Computed values

Formula & Symmetry & System & Method & Remark & Isotropic ¹⁷⁷Hf hyperfine coupling a [MHz] & Axial ¹⁷⁷Hf hyperfine coupling b (A∥ = a + 2b) [MHz] \\
\hline
orthorhombic hafnium oxide HfO$_2$ & #29 & defect pair of Si on the Hf site and an O self-interstitial, charge -1, spin 1/2, about C1 symmetry, nucleus: Hf with 8 O at 2.08 to 2.36 Å, 2.13 Å from the atom with the most spin & r2SCAN on HSE06 geometries & this charge is never the stable one; the electron may be partly the host's own; the isotropic part lacks core polarization & -18.1 & -0.63 \\